Computed values

ordered In0.5Al0.5P (space group Pna21, no. 33) by the Wannier-Mott model (on r2SCAN's masses and permittivity) => a_exc (Wannier-Mott) 25.0 angstrom, Eb (Wannier-Mott) 0.035 eV
Hg3Te2Br2 (space group I213) by the Wannier-Mott model (on r2SCAN's masses and permittivity) => a_exc (Wannier-Mott) 9.9 angstrom, Eb (Wannier-Mott) 0.107 eV
Ga2Se5 (space group I4/m, no. 87) by the Wannier-Mott model (on r2SCAN's masses and permittivity) => a_exc (Wannier-Mott) 22.6 angstrom, Eb (Wannier-Mott) 0.034 eV
TlH3S2 (space group Pmma, no. 51) by the Wannier-Mott model (on r2SCAN's masses and permittivity) => a_exc (Wannier-Mott) 12.1 angstrom, Eb (Wannier-Mott) 0.143 eV
CuIn2Te3Br (space group P1, no. 1) by the Wannier-Mott model (on r2SCAN's masses and permittivity) => a_exc (Wannier-Mott) 32.5 angstrom, Eb (Wannier-Mott) 0.027 eV
CuBeGaTe3 (space group C2221, no. 20) by the Wannier-Mott model (on r2SCAN's masses and permittivity) => a_exc (Wannier-Mott) 26.0 angstrom, Eb (Wannier-Mott) 0.029 eV
CsAlTe2 (space group I-4m2, no. 119) by the Wannier-Mott model (on r2SCAN's masses and permittivity) => a_exc (Wannier-Mott) 16.5 angstrom, Eb (Wannier-Mott) 0.080 eV
Zn2InN2F (space group I-4m2, no. 119) by the Wannier-Mott model (on r2SCAN's masses and permittivity) => a_exc (Wannier-Mott) 34.7 angstrom, Eb (Wannier-Mott) 0.035 eV
NaCaInSb2 (space group Cmc21, no. 36) by the Wannier-Mott model (on r2SCAN's masses and permittivity) => a_exc (Wannier-Mott) 114.8 angstrom, Eb (Wannier-Mott) 0.005 eV
Sr2CdAs2 (space group Cmc21, no. 36) by the Wannier-Mott model (on r2SCAN's masses and permittivity) => a_exc (Wannier-Mott) 50.5 angstrom, Eb (Wannier-Mott) 0.016 eV
LiInSe2 (space group Pna21, no. 33) by the Wannier-Mott model (on r2SCAN's masses and permittivity) => a_exc (Wannier-Mott) 15.9 angstrom, Eb (Wannier-Mott) 0.085 eV
KIn5S8 (space group C2/m, no. 12) by the Wannier-Mott model (on r2SCAN's masses and permittivity) => a_exc (Wannier-Mott) 19.8 angstrom, Eb (Wannier-Mott) 0.059 eV
gamma-GaSe (space group R3m) by the Wannier-Mott model (on r2SCAN's masses and permittivity) => a_exc (Wannier-Mott) 43.2 angstrom, Eb (Wannier-Mott) 0.024 eV
InSnTeI (space group Pmn21, no. 31) by the Wannier-Mott model (on r2SCAN's masses and permittivity) => a_exc (Wannier-Mott) 50.7 angstrom, Eb (Wannier-Mott) 0.010 eV
TaHSe2 (space group R3m, no. 160) by the Wannier-Mott model (on r2SCAN's masses and permittivity) => a_exc (Wannier-Mott) 7.2 angstrom, Eb (Wannier-Mott) 0.106 eV
Al3PS3 (space group Cm, no. 8) by the Wannier-Mott model (on r2SCAN's masses and permittivity) => a_exc (Wannier-Mott) 12.4 angstrom, Eb (Wannier-Mott) 0.105 eV
montroydite (HgO) by the Wannier-Mott model (on r2SCAN's masses and permittivity) => a_exc (Wannier-Mott) 6.8 angstrom, Eb (Wannier-Mott) 0.188 eV
Cu2MgSnSe4 (space group I-42m, no. 121) by the Wannier-Mott model (on r2SCAN's masses and permittivity) => a_exc (Wannier-Mott) 116.3 angstrom, Eb (Wannier-Mott) 0.006 eV
CuReO3F2 (space group P21/m, no. 11) by the Wannier-Mott model (on r2SCAN's masses and permittivity) => a_exc (Wannier-Mott) 7.1 angstrom, Eb (Wannier-Mott) 0.117 eV
Li3GaN2 (space group Ia-3, no. 206) by the Wannier-Mott model (on r2SCAN's masses and permittivity) => a_exc (Wannier-Mott) 10.8 angstrom, Eb (Wannier-Mott) 0.141 eV
spinel HgAl2S4 by the Wannier-Mott model (on r2SCAN's masses and permittivity) => a_exc (Wannier-Mott) 34.1 angstrom, Eb (Wannier-Mott) 0.031 eV
chalcopyrite CuGaTe2 by the Wannier-Mott model (on r2SCAN's masses and permittivity) => a_exc (Wannier-Mott) 118.5 angstrom, Eb (Wannier-Mott) 0.005 eV
RbAg3Te2 (space group C2/m) by the Wannier-Mott model (on r2SCAN's masses and permittivity) => a_exc (Wannier-Mott) 36.8 angstrom, Eb (Wannier-Mott) 0.026 eV
Ga2GeTe (space group I-42d, no. 122) by the Wannier-Mott model (on r2SCAN's masses and permittivity) => a_exc (Wannier-Mott) 240.9 angstrom, Eb (Wannier-Mott) 0.002 eV
Ba3(BO3)P (space group P63/mmc, no. 194) by the Wannier-Mott model (on r2SCAN's masses and permittivity) => a_exc (Wannier-Mott) 5.1 angstrom, Eb (Wannier-Mott) 0.299 eV
BaCu2SnSe4 (space group Ama2, no. 40) by the Wannier-Mott model (on r2SCAN's masses and permittivity) => a_exc (Wannier-Mott) 32.1 angstrom, Eb (Wannier-Mott) 0.026 eV
LiCaAs (space group Pnma, no. 62) by the Wannier-Mott model (on r2SCAN's masses and permittivity) => a_exc (Wannier-Mott) 21.7 angstrom, Eb (Wannier-Mott) 0.042 eV
monoclinic NaSbS2 (space group C2/c, no. 15) by the Wannier-Mott model (on r2SCAN's masses and permittivity) => a_exc (Wannier-Mott) 16.4 angstrom, Eb (Wannier-Mott) 0.069 eV
L-Mg2NF by the Wannier-Mott model (on r2SCAN's masses and permittivity) => a_exc (Wannier-Mott) 7.0 angstrom, Eb (Wannier-Mott) 0.299 eV
kiddcreekite (Cu6SnWS8) by the Wannier-Mott model (on r2SCAN's masses and permittivity) => a_exc (Wannier-Mott) 26.5 angstrom, Eb (Wannier-Mott) 0.037 eV
K2CaAs2 (space group Immm, no. 71) by the Wannier-Mott model (on r2SCAN's masses and permittivity) => a_exc (Wannier-Mott) 23.8 angstrom, Eb (Wannier-Mott) 0.042 eV
KBa2SbS4 (space group Cm, no. 8) by the Wannier-Mott model (on r2SCAN's masses and permittivity) => a_exc (Wannier-Mott) 7.8 angstrom, Eb (Wannier-Mott) 0.206 eV